optB86b-vdW on r2SCAN geometries gives Ru incorporated on the C sublattice (Ru_C) in titanium aluminum carbide Ti₂AlC (space group P6₃/mmc, hexagonal) (remark: not checked against measurements) a solution energy of Ru relative to bulk Ru and diamond of 5.64 eV.